Within HSE06 ΔSCF on r²SCAN geometries, a Ga atom (with a share of the trapped electrons; neighbours O at 1.86, 1.87 and 1.88 Å; nearest metal Zn at 2.54 Å; 1.76 Å from the defect) at an O vacancy (charge 0; the missing O was bonded to 2 Ga and 1 Zn; nearest metals Zn at 1.6 Å, Ga at 1.8 Å, Ga at 1.8 Å, Zn at 3.2 Å and In at 3.4 Å) in a-InGaZnO4 (cooling rate 270 K/ps) (remark: not checked against measurements; a learned potential made the glass) is found to have a core-electron binding energy shift ΔCEBE of Ga 2p from the Ga mean in the defect-free film of -0.25 eV.
Within DFT-PBEsol, layered hexagonal (held flat) AlN with Zn on 8.33% of the cation sites and Zr on 8.33% of the cation sites (stress-free, one quasi-random Al40Zn4Zr4N48 cell) (remark: not checked against measurements) is found to have a lattice parameter a of 3.347 angstrom and a lattice constant c of 4.265 angstrom.
The band of the symmetric N-H stretch of hydrogen-bonded NH2 bonded to Si (one mode per cell) at the reacting site after the step Mo(CO)6 → Mo(CO)5* + CO on β-Si3N4(0001) with 6.0 NH2 and 6.0 NH per nm² (1.5 nm² cell) was studied in rev-vdW-DF2 (remark: not checked against measurements; the product may have lower forms), where its integrated IR absorption intensity per cell, polarised along the surface normal equals 1.6 km/mol.
WF adsorbed on Si-terminated tetragonal WSi2(112) was studied in r²SCAN+rVV10//rev-vdW-DF2 (remark: the same calculation in rev-vdW-DF2 missed its lab check), where its formation energy E_f with respect to solid tungsten and gaseous HF and H2 equals -0.91 eV.
An O atom (bonded to 1 In, 1 Ga and 1 Zn; 3.81 Å from the defect) at interstitial H (charge -1; as H on metal; nearest metals Zn at 1.7 Å, In at 2.0 Å, Ga at 2.9 Å, Zn at 2.9 Å and Zn at 3.2 Å) in amorphous In-Ga-Zn-O (In:Ga:Zn = 3:1:2) was studied in DFT (r2SCAN) (remark: such values missed their lab check; a learned potential made the glass; usually not the lowest form at this charge), where its ¹⁷O quadrupole coupling C_Q (eQV_zz/h) equals 4.54 MHz and its quadrupolar asymmetry parameter ηQ equals 0.65.
The reaction BH3(g) → BH2* + H* (dissociative adsorption) at the two atoms of one dimer (bare Ge and bare Ge) on Ge(001)-(2×1) with all other surface sites capped by H (in-plane supercell area 2.56 nm²) was studied in HSE06-D3(BJ)//r²SCAN+rVV10 (remark: not checked against measurements; other bonds change too), where its reaction energy ΔE, separated reactants → product equals -1.77 eV.
Zr(NMe2)4 adsorbed on fluorinated monoclinic HfO2(-111), with 18.3 F per nm² (adsorbed as the whole molecule, 0.76 per square nanometre) was studied in ωB97M-V//r²SCAN+rVV10 (remark: not checked against measurements; the surface is metastable, as it has a lower form; a bond of the surface opens), where its adsorption energy (negative if bound) equals -2.93 eV.
The (201) surface of PtSi (Pnma) (outer planes as cut: Si/Si/Pt/PtSi at depths of 0.0/0.3/0.6/0.9 Å, axes: 5.7 × 3.6 × 6.0 Å) was studied in rev-vdW-DF2 (remark: not checked against measurements), where its surface energy γ (at mid-range chemical potentials) equals 1.7 J/m^2, its surface energy γ (Si-poor limit) equals 1.8 J/m^2 and its surface energy γ (Si-rich limit) equals 1.6 J/m^2.
A B atom (bonded to 4 H and B; 2.5 Å above the adsorbate-free surface's top heavy atom) of intact adsorbed B2H6 on Mo(110) slab with a p(2×1) array of O adatoms in threefold-coordinated hollows (½ monolayer) (adsorbed at an areal density of 0.89/nm²) was studied in r²SCAN ΔSCF on r²SCAN+rVV10 geometries (remark: its lab check passed, but had no case like this; at best metastable, as a reacted form is lower), where its B 1s core-level binding energy relative to EF (calibrated against one experimental peak) equals 189.88 eV.
an isolated pair of neutral Mg and Ge atoms (lowest electronic state found, relative to the separate atoms) was studied in scalar-relativistic CCSD(T) (remark: not checked against measurements), where its E_int at R = 1.8 Å equals 3.016 eV, its E_int at R = 2 Å equals 0.775 eV, its E_int at R = 2.2 Å equals -0.301 eV and its E_int at R = 2.4 Å equals -0.729 eV.
Within HSE06-D3(BJ)//r²SCAN+rVV10, the reaction Al* + F* + Si(CH3)3(OCH3)(g) → Al(OCH3)* + SiF(CH3)3(g) at a top Al atom (originally bonded to 3 O and 3 F) on fluorinated α-Al2O3(0001), θ(F) = 15.3 nm⁻² (1.37 nm² slab cell) (remark: not checked against measurements) is found to have an energy of reaction for ligand uptake of -0.43 eV.
Within hybrid DFT (HSE06), magnesium in an interstitial position in diamond cubic silicon (Fd-3m, cubic) (ground-state configuration in each charge state) is found to have an elastic dipole P at charge +2, Fermi level at the valence band maximum, with Pij = P δij (positive for expansion of the host) of 8.4 eV.
the gas-phase dissociative electron attachment e⁻ + Ni(CO)2(N2) → Ni(CO)2⁻ + N2 was studied in B2GP-PLYP-D3(BJ)//ωB97X-D3(BJ) (remark: not checked against measurements; the double hybrid and the other functionals disagree; spin-contaminated), where its 0 K thermochemical threshold energy equals 2.22 eV.
the fragmentation of an isolated Rh(SiH3)(CO)2 molecule into Rh(CO)2⁻ and SiH3 upon electron attachment was studied in CCSD(T)//ωB97X-D3(BJ) (remark: not checked against measurements), where its 0 K thermochemical threshold energy equals 0.78 eV.
The reaction O-Hf(OMe)3* + H → O-Hf(OMe)2* + MeOH (ligand's removal by a hydrogen atom; following O-H* + Hf(OMe)4 → O-Hf(OMe)3* + MeOH; the grafted Hf is bonded to one O and one OH of the surface) on α-cristobalite SiO2(101) with 4.9 single silanols per nm² (1.63 nm² cell) was studied in RPBE//r²SCAN+rVV10 (remark: not checked against measurements), where its activation barrier relative to the adsorbed state equals 0.44 eV, its ETS − E(separated reactants) equals 0.44 eV, its reverse barrier from the adsorbed products equals 0.15 eV and its maximum uphill energy along the full pathway through desorption, from any state to any later one equals 0.44 eV.
Within HISS, N on O's site in amorphous Ga-Zn oxide (Ga:Zn = 1:1) (at an O site originally bonded to Ga at 1.83 Å, Zn at 1.97 Å, Zn at 2.07 Å, Zn at 2.31 Å) (remark: a learned potential made the glass; not checked against measurements, and a related check on crystals missed; a single hole may be bound too weakly; one site in one model) is found to have a charge-state transition level (+1/0) under the CBM of 2.02 eV, a charge-state transition level (0/-1) under the CBM of 1.44 eV, a charge-state transition level (+1/0) referenced to the VBM of 1.74 eV and a charge-state transition level (0/-1) referenced to the VBM of 2.32 eV.
CH3O adsorbed on Si/Ti-terminated C54-TiSi2(131) (axes a < b < c) was studied in rev-vdW-DF2, where its nearest surface Ti distance from adsorbate O equals 1.78 angstrom, its intra-adsorbate C–H bond length equals 1.10 angstrom and its intra-adsorbate C–O bond length equals 1.40 angstrom.
atomic nitrogen adsorbed on the clean (111) facet of Ni (areal density of adsorbates: 1.20 nm⁻²) was studied in r²SCAN+rVV10, where its net atoms-in-molecules (Bader) charge on the adsorbate equals -0.85 e, its work function shift upon adsorption equals 0.18 eV and its unsigned net spin moment of the adsorbate by Hirshfeld population analysis equals 0.00 μ_B.
nitrogen incorporated in place of oxygen in an amorphous In-Ga-O network (In-to-Ga ratio of 3 to 1) (fourfold O site in the pristine host, with Ga at 1.85 Å and In at 2.17, 2.31 and 2.32 Å) was studied in HISS (remark: a learned potential made the glass; not checked against measurements, and a related check on crystals missed; a single hole may be bound too weakly; one site in one model; includes a lasting rearrangement of the glass), where its effective electron correlation energy (U) equals 0.14 eV.
A C atom (bonded to 3 H and N; one of 4 alike) of intact adsorbed Zr(NEtMe)4 on bare MgO(100) surface (adsorbed at an areal density of 0.71/nm²) was studied in HSE06 ΔSCF on r²SCAN+rVV10 geometries (remark: its lab check passed, but had no case like this), where its binding energy Eb of the carbon 1s level with respect to the vacuum level of the surface without adsorbates (calibrated to one measured line) equals 289.95 eV.
Within r²SCAN+rVV10, the reaction Si-O + H2 → Si-H + H-O of one molecule with one Si-O bond in organosilicate glass (SiCOH) with CH3/Si = 1 (Si22C22O33H66 model) (single site chosen for a low-energy transition state: bond length 1.63 Å, Si under attack with 3 O and 1 C neighbors, departing O with 2 Si neighbors and a bond angle of 132°) (remark: this method missed its lab check on reaction energies; the glass is a bond-switching model) is found to have a reaction energy ΔE referenced to the isolated molecule and the bare glass, negative if favorable of 1.26 eV.
Substitutional cobalt on the indium site in bixbyite indium oxide (Ia-3, cubic) (charge +1, spin 1/2, on the In site with 6 O at a mean 2.18 Å, about S6 symmetry, nucleus: O with 4 In at 2.11 to 2.24 Å, 4.02 Å from the atom with the most spin, mean of 6 alike) was studied in PBEsol on HSE06 geometries, where its a_iso(¹⁷O) equals -0.81 MHz, its ¹⁷O anisotropic HFCC A_aniso (A∥ = A_iso + 2A_aniso) equals -0.91 MHz, its eQV_zz/h at the ¹⁷O nucleus equals 1.64 MHz and its Voronoi spin population of the atom equals 0.004 electrons.
interstitial H in a non-crystalline In-Ga-Zn mixed oxide (In:Ga:Zn = 1:1:2 by moles of metal) (structure 8, 162 atoms per cell) was studied in HSE06 (relaxed in HSE06) (remark: a learned potential made the glass; not checked against measurements; the RPA puts such levels lower in energy), where its E_CBM − ε(+1/-1) for the lowest-energy site at each q (hydride only at q = -1) equals -0.72 eV and its thermodynamic (+1/-1) level measured downwards from the conduction band minimum, with the site optimized separately for each charge state equals -0.29 eV.
The reaction Hf(OtBu)4 → C16H35HfO4* + H* (by C-H scission; Hf(OtBu)4 = tetrakis(tert-butoxo)hafnium) at a full inhibitor layer of acetic acid (bound by AcOH → C2H3O2* + ½ H2; 7.4 per nm²) on bare tungsten(110) (in-plane cell area 1.48 nm²) was studied in r²SCAN+rVV10 (remark: not checked against measurements; from a constrained structure, not a true saddle; the inhibitors move aside, over an unknown barrier), where its energy of the transition state with respect to the separated reactants equals 4.55 eV, its activation energy from the adsorbed state equals 5.30 eV and its ΔETS = ETS(with inhibitor) − ETS(without inhibitor), best site on each surface equals 7.46 eV.
Within ωB97X-D3(BJ), gaseous Mo(NtBu)2⁺ (doublet, cation of: bis(tert-butylimido)molybdenum) is found to have a r(Mo-N) (center to ligand) of 1.696 angstrom and a N–Mo–N angle of 109 °.
Within r²SCAN+rVV10, polar Pca2₁ Hf0.5Zr0.5O2 with cation-site fractions of 12.5% Ga and 12.5% Ta (stress-free cell, one SQS of composition Hf12Zr12Ga4Ta4O64, uniform +P to -P reversal, polar ↔ spacer layers) (remark: not checked against measurements) is found to have an end-point energy difference of the switching path (final minus initial) at fixed dopant arrangement of 12.1 meV per formula unit and a Ps = ΔP/2 along the c axis of 42.1 μC cm⁻².
Within r²SCAN+rVV10, a parallel bilayer of BN in Ab Bc stacking (at -4% biaxial strain, sites lettered from the bottom, anions in capitals) (remark: not checked against measurements) is found to have an energy of the valence band top at K measured from the vacuum level above of -5.801 eV, a layer 1 contribution to the VBM (layers counted from the bottom) of 100 % and a layer 2 contribution to the VBM (layers counted from the bottom) of 0.00 %.
Al-doped m-HfO2 (P21/c), 6.25 cat% Al, with 1.56% compensating O vacancies (in-plane lattice fixed to the polar phase's (111) plane at +2% biaxial strain, most stable orientation of this phase, one Hf30Al2O63 special quasirandom structure) was studied in r²SCAN+rVV10 (remark: not checked against measurements), where its total energy relative to the ferroelectric orthorhombic (Pca2_1) film equals 5.7 meV per formula unit.
The reaction Zn* + 2 F* + 2 iPrOH(g) → Zn vacancy + Zn(OiPr)2(g) + 2 HF(g) at a top Zn atom (originally bonded to 4 F and 1 O) on F-terminated wurtzite ZnO(10-10) with 11.9 F/nm² (1.34 nm² slab cell) was studied in HSE06-D3(BJ)//r²SCAN+rVV10 (remark: r2SCAN+rVV10 missed its lab check on which materials etch; the surface is metastable, as it has a lower form), where its energy of the overall reaction per atom removed equals 3.21 eV.
Within hybrid DFT (HSE06), CaBe2Ge2-type SrPd2Sb2 (r2SCAN-relaxed structure) is found to have an areal ballistic conductance for transport normal to the (001) plane of 0.211 ×10¹⁵ S/m², an areal ballistic conductance for transport normal to the (100) plane of 0.468 ×10¹⁵ S/m², an areal ballistic conductance for transport normal to the (110) plane of 0.477 ×10¹⁵ S/m², an areal ballistic conductance for transport normal to the (101) plane of 0.442 ×10¹⁵ S/m² and an areal ballistic conductance for transport normal to the (111) plane of 0.461 ×10¹⁵ S/m².
Within optB88-vdW//rev-vdW-DF2, the reaction Ir(acac)(CO)2* + O* → Ir(CO)2* + CH3C(O)2CHC(CH3)O* on Ir(111) (acac: acetylacetonate) (remark: the same calculation in rev-vdW-DF2 missed its lab check; the path may rise further; only an estimate, as no saddle converged) is found to have an activation energy Ea (reference: reactants adsorbed separately) of 1.96 eV.
the aqueous-phase hydrolysis of the Ge-Sn linkage by water in the GeF3-SnH3 cluster representing GeSn (+3 explicit H2O, pure H2O, associative) was studied in r²SCAN-D4/SMD//B3LYP-D4 (remark: this method missed its lab check; in ωB97M-V/SMD it lies below a neighboring minimum, so is no barrier from that side), where its Gibbs energy of the first transition state relative to the separated reactants (2 Ge-O bonds form, 25 °C) equals 32.9 kJ/mol.